Calculated properties

HSE06 run on CoSe in R3̄m, No. 166 finished: calculated E_g = 0.00 eV
vdW-DF-cx run on MgHg₂ZnTe₄ (112̄0) in R3m, No. 160, 6.8 Å thick finished: calculated E_g = 1.55 eV
HSE06+D3 run on ordered Hf₀.₇₅Zr₀.₂₅S₂ in R3̄m, No. 166 finished: calculated E_g = 1.80 eV
MS1 run on MgBeCd2Te4 in Cm, (010) surface, 8.8 Å film finished: calculated E_g = 2.23 eV
B1WC run on MgHgZn₂Te₄ in Fmm2, No. 42 finished: calculated E_g = 1.77 eV
HSE06 run on Ta₂SnO₆ in C2/m, No. 12 finished: calculated E_g = 3.40 eV
HSE06 run on HfPdSi (101̄0) in P6̄2m, No. 189, 13.2 Å thick finished: calculated E_g = 0.00 eV
r2SCAN run on CrPd₃Cu₃ (0001) in P6₃/m, No. 176, 6.6 Å thick (remark: not the ground state) finished: calculated E_g = 0.00 eV